formula	symmetry	case	theory	remark	result
dissociative electron attachment to gas-phase SeBr(NH$_2$) yielding Br⁻ and Se(NH$_2$)	-	-	ωB97M-V//ωB97X-D3(BJ)	not checked against measurements	reaction threshold energy from thermochemistry at 0 K -1.24 eV
As$_2$Se$_3$	C2/m, no. 12	C interstitial defect ($\mathrm{C_{i}}$)	r2SCAN+rVV10 with HSE06 band edges	a lower state may be missing; this method missed its lab check on levels	zero-phonon line (ZPL) for hole capture at q = +1 0.68 eV; reorganisation energy λ for hole capture by a centre of charge +1 0.47 eV
MoO$_2$(CH$_3$)Cl adsorbed on the Mo (321) facet	-	-	r2SCAN+rVV10//rev-vdW-DF2	the same calculation in rev-vdW-DF2 missed its lab check	ΔE$_f$ (vs. Mo(s), CH$_4$(g), HCl(g), H$_2$O(g), H$_2$(g)) -5.04 eV
CuAu-I Ga$_{0.5}$Al$_{0.5}$As	-	N substitutional on As ($\mathrm{N_{As}}$), ordered alloy, chemical potentials referenced to the elemental phases	DFT-HSE06	not checked against measurements	energy of defect formation with the Fermi level at the gap centre 0.88 eV; favored charge state for the Fermi level at the gap center 0.00 e; charge-state 0 formation energy (E$_F$ at the VB maximum) 0.88 eV